Calculated properties

Compound, System, Functional, Remark, Fermi-level-independent charge state within the band gap of Ge [e]
F-decorated •Ge≡Ge_3 center in the near-interface region of a GeO2/Ge(001) stack, "in the germanium, 1.4 Å away from interface 2", r2SCAN, one site in one model; shallow levels aren't counted; a lower structure may be missing, 0.00